Calculated properties

Within r2SCAN-D4/SMD//B3LYP-D4, the aqueous reaction HOOCCOOH + W(O)2(OH)(OW(O)2(OH)) → W(O)2(OH)(OC(O)(C(O)(OH))) + W(O)2(OH)2 (solutes in molecular (undissociated) form, 1 M in pure water, implicit solvation only) (remark: checked against only a few measurements) is found to have a Gibbs free energy of reaction at 25 °C of 33.9 kJ mol⁻¹.
Within r2SCAN-D4/SMD//B3LYP-D4, the aqueous reaction HOCl + Si(SiH3)4 → HCl + Si(SiH3)3(OSiH3) (undissociated molecules at 1 mol/L in pure water, no explicit solvent) (remark: checked against only a few measurements) is found to have a Gibbs free energy of reaction at 25 °C of -370.0 kJ mol⁻¹.
the process S(O)2(OH)(OOH) + Ge(OH)3(SiH3) → H2SO4 + Ge(OH)3(OSiH3) in the aqueous phase (solutes in molecular (undissociated) form, 1 M in pure water, implicit solvation only) was studied in LC-ωPBE-D3(BJ)/SMD//B3LYP-D4 (remark: checked against only a few measurements), where its Gibbs free energy of reaction at 25 °C equals -467.0 kJ mol⁻¹.
the aqueous reaction H2O2 + Al(OH)2(AsH2)(H2O) → H2O + Al(OH)2(OAsH2)(H2O) (undissociated molecules at 1 mol/L in pure water, no explicit solvent) was studied in LC-ωPBE-D3(BJ)/SMD//B3LYP-D4 (remark: checked against only a few measurements), where its Gibbs free energy of reaction at 25 °C equals -386.6 kJ mol⁻¹.
Within PBE0-D3(BJ)/SMD//B3LYP-D4, the aqueous reaction HF + HfF3(NH2) → NH3 + HfF4 (undissociated molecules at 1 mol/L in pure water, no explicit solvent) (remark: checked against only a few measurements; the continuum hydrates HF too weakly) is found to have a Gibbs free energy of reaction at 25 °C of -109.7 kJ mol⁻¹.
the process H2O + AlCl2(SbH2)(H2O) → AlCl2(OH)(H2O) + SbH3 in the aqueous phase (solutes in molecular (undissociated) form, 1 M in pure water, implicit solvation only) was studied in PBE0-D3(BJ)/SMD//B3LYP-D4 (remark: checked against only a few measurements), where its Gibbs free energy of reaction at 25 °C equals -68.4 kJ mol⁻¹.
the process H2O + Ti(OH)3(OSiF3) → SiF3(OH) + Ti(OH)4 in the aqueous phase (solutes in molecular (undissociated) form, 1 M in pure water, implicit solvation only) was studied in r2SCAN-D4/SMD//B3LYP-D4 (remark: checked against only a few measurements), where its Gibbs free energy of reaction at 25 °C equals 14.9 kJ mol⁻¹.
the solution-phase reaction Si(CH3)2(CH2Cl)(OSiH3) + H3PO4 → Si(CH3)2(CH2Cl)(OP(O)(OH)2) + SiH3(OH) (solvent: water) (solutes in molecular (undissociated) form, 1 M in pure water, implicit solvation only) was studied in r2SCAN-D4/SMD//B3LYP-D4 (remark: checked against only a few measurements), where its Gibbs free energy of reaction at 25 °C equals 5.0 kJ mol⁻¹.
the process HCl + Zn(OH)(SH)(H2O)2 → H2S + ZnCl(OH)(H2O)2 in the aqueous phase (solutes in molecular (undissociated) form, 1 M in pure water, implicit solvation only) was studied in ωB97M-V/C-PCM//B3LYP-D4 (remark: checked against only a few measurements), where its Gibbs free energy of reaction at 25 °C equals -56.6 kJ mol⁻¹.
the process HF + SiH(OH)(GeH3)2 → SiHF(GeH3)2 + H2O in the aqueous phase (solutes in molecular (undissociated) form, 1 M in pure water, implicit solvation only) was studied in ωB97M-V/C-PCM//B3LYP-D4 (remark: checked against only a few measurements), where its Gibbs free energy of reaction at 25 °C equals -28.2 kJ mol⁻¹.
the aqueous reaction H3PO4 + Zn(OH)(TeH)(H2O)2 → Zn(OH)(OP(O)(OH)2)(H2O)2 + TeH2 (solutes in molecular (undissociated) form, 1 M in pure water, implicit solvation only) was studied in r2SCAN-D4/SMD//B3LYP-D4 (remark: checked against only a few measurements), where its Gibbs free energy of reaction at 25 °C equals -2.6 kJ mol⁻¹.
the process HF + SiH3(NH2) → SiH2F(NH2) + H2 in the aqueous phase (solutes in molecular (undissociated) form, 1 M in pure water, implicit solvation only) was studied in ωB97M-V/C-PCM//B3LYP-D4 (remark: checked against only a few measurements), where its Gibbs free energy of reaction at 25 °C equals -125.6 kJ mol⁻¹.
the process HOCl + GeH(GeH3)3 → HCl + GeH(GeH3)2(OGeH3) in the aqueous phase (solutes in molecular (undissociated) form, 1 M in pure water, implicit solvation only) was studied in r2SCAN-D4/SMD//B3LYP-D4 (remark: checked against only a few measurements), where its Gibbs free energy of reaction at 25 °C equals -247.3 kJ mol⁻¹.
Within r2SCAN-D4/SMD//B3LYP-D4, the process NH2OH + SiH2(OH)(GeH3) → SiH2(OH)(ONH2) + GeH4 in the aqueous phase (solutes in molecular (undissociated) form, 1 M in pure water, implicit solvation only) (remark: checked against only a few measurements) is found to have a Gibbs free energy of reaction at 25 °C of -87.1 kJ mol⁻¹.
Within ωB97M-V/C-PCM//B3LYP-D4, the process SiF3(NHBH2) + H2O → BH2(NH2) + SiF3(OH) in the aqueous phase (solutes in molecular (undissociated) form, 1 M in pure water, implicit solvation only) (remark: checked against only a few measurements) is found to have a Gibbs free energy of reaction at 25 °C of -60.8 kJ mol⁻¹.
Within r2SCAN-D4/SMD//B3LYP-D4, the aqueous reaction NH2OH + H16Si10 (SMILES [SiH2]1[SiH]2[SiH2][SiH]3[SiH2][SiH]1[SiH2][SiH]([SiH2]2)[SiH2]3) → H17NOSi10 (SMILES NO[SiH]1[SiH]2[SiH2][SiH]3[SiH2][SiH]([SiH2]2)[SiH2][SiH]1[SiH2]3) + H2 (solutes in molecular (undissociated) form, 1 M in pure water, implicit solvation only) (remark: checked against only a few measurements) is found to have a Gibbs free energy of reaction at 25 °C of -42.4 kJ mol⁻¹.